Computed values

According to DFT-PBEsol, PdSnBi₂ (Cmmm) has a softest optical mode frequency at q = 0 (negative if unstable) of 33.78 cm^-1. According to DFT (r2SCAN), baddeleyite (zirconia) (uniaxial [010] strain of -3.6%, laterally clamped) has an avg. NN distance rNN of 2.055 angstrom, a shortest bond length from Zr to its first coordination sphere of 2.019 angstrom and a longest Zr–X distance (X = first-shell neighbor) of 2.254 angstrom.